DFT results

a free-standing (001) film of 6 cation layers cut from monoclinic (P21/c) Hf0.5Zr0.5O2, Hf and Zr in alternate planes, 2×1 cell, bare, doped with 1 Sr for Hf and 1 O vacancy per 53 Å² cell, dopants in the second cation layer at the face with the lower vacuum level before doping by r2SCAN+rVV10 (remark: not checked against measurements; includes a lasting rearrangement of the host) -> average effective coordination number of Sr 6.9, average Sr bond length 2.540 angstrom, mean Sr Bader charge 1.62 e, minimum distance r<sub>min</sub> from Sr to the O vacancy site 4.02 angstrom, average change in bond vectors far from the dopants 0.03 angstrom